Computed values

According to ωB97M-V/SMD//B3LYP-D4 with no outer waters, [Co(C3H4N2)2(OH)(H2O)3]+ in water (octahedral, quartet, ligand bound by 2 ring N, protonated at ring N ×2; ligand, in any protonation state: pyrazole) has a lowest Wiberg bond order from Co to the ligand's ring N of 0.19, a highest Wiberg bond order from Co to the ligand's ring N of 0.20, a Co–OH Wiberg bond index of 0.31 and a WBI(Co–OH₂) of 0.12.